First-principles data

At the DFT-HSE06 level, rhombohedral SrCd₃Br₈ [R3̄m] shows a calculated least direct gap of 3.98 eV, a calculated band gap with spin-orbit coupling of 3.82 eV and a calculated least direct gap with spin-orbit coupling of 3.82 eV.

According to DFT-HSE06, orthorhombic K₃VTe₂Se₂ [Fmm2] has a calculated least direct gap of 1.51 eV, a calculated band gap with spin-orbit coupling of 1.42 eV and a calculated least direct gap with spin-orbit coupling of 1.42 eV.

At the DFT-HSE06 level, trigonal (H₃O)₂HfF₆ [P3̄m1] shows a calculated least direct gap of 9.47 eV, a calculated band gap with spin-orbit coupling of 9.42 eV and a calculated least direct gap with spin-orbit coupling of 9.47 eV.

At the DFT-HSE06 level, triclinic C₁₂H₁₁Br₂HgN₃O₂ [P1̄] shows a calculated least direct gap of 2.77 eV, a calculated band gap with spin-orbit coupling of 2.74 eV and a calculated least direct gap with spin-orbit coupling of 2.77 eV.